We ran HSE06 hybrid DFT on the Al_Hf–V_O center in monoclinic HfO2 (on the O site with 4 Hf neighbours at a mean 2.20 Å, net spin 0 μB at charge -1 and 1 μB at charge -2) (remark: the pair isn't bound at some charges; the host also self-traps holes; such energies were too low in their lab check) and found that its vertical emission energy if radiative (hole capture at charge -2) is 4.74 eV.
When the Zr_Y–H_i center in C-type Y2O3 (charge 0, on the Y site with 6 O at 2.28 Å, atom: Y with 6 O at 2.23 to 2.43 Å and 1 H at 2.28 Å, 2.3 Å from the defect) is calculated with PBEsol ΔSCF on r²SCAN geometries (remark: such values missed their lab check, which had only other elements), the core-level Y 3d binding-energy shift (relative to the same site in the perfect crystal) is 0.03 eV and the core-level Y 3d binding-energy shift (relative to the mean over Y's sites in the perfect crystal) is 0.01 eV.
When an O atom (bonded to 3 In; to 4 In without the defect; 3.32 Å from the defect) at interstitial H (charge -1; as a hydroxyl; nearest metals In at 2.5 Å, In at 2.5 Å, In at 2.8 Å, In at 3.0 Å and In at 3.3 Å) in a-InGaO (In:Ga = 3:1) is calculated with HSE06 on r²SCAN geometries (remark: such values missed their lab check; a learned potential made the glass; it may ionize in a larger cell; metals trap two of the electrons, and in HSE06 such forms are almost never as stable as charge +1; includes a lasting rearrangement of the glass; the sign means little, as η is near 1), the quadrupole coupling C_Q of ¹⁷O is 3.11 MHz.
We ran HSE06 hybrid DFT on the Ag_Hf defect in HfZrO4 [Pc, #7] (polar orthorhombic phase, Hf and Zr in alternate (001) planes, charge -2, spin 1/2, about C1 symmetry, nucleus: O with 1 Hf at 2.01 Å, 1 Zr at 2.10 Å and 1 Ag at 2.16 Å, 2.16 Å from the atom with the most spin) and found that its net p spin on the atom (in its PAW sphere) is 0.108 electrons.